DFT results

r2SCAN meta-GGA gives the (211) face of Rh4CoNiO8 (#216) (remark: may be polar) a surface energy of 1.6 J m⁻².
r2SCAN meta-GGA predicts that the (001) face of Ni2CoV (#63) has a surface energy of 2.5 J m⁻².
GGA-PBEsol gives the (111) face of Pa3LuN4 (#129) a surface energy of 1.9 J m⁻².
r2SCAN meta-GGA gives the (010) surface of VReN3 (Cmcm) a surface energy of 1.3 J m⁻².
r2SCAN meta-GGA predicts that the (011) face of CuBiS (#1) has a surface energy of 0.3 J m⁻².
r2SCAN meta-GGA predicts that the (011) surface of Sc2TeS2 (Immm) has a surface energy of 0.4 J m⁻².
r2SCAN meta-GGA predicts that the (001) face of inverse spinel Ga2MgO4 (#91) (remark: may be polar) has a surface energy of 2.2 J m⁻².
r2SCAN meta-GGA gives the (100) face of CoGeO4 (#65) a surface energy of 0.8 J m⁻².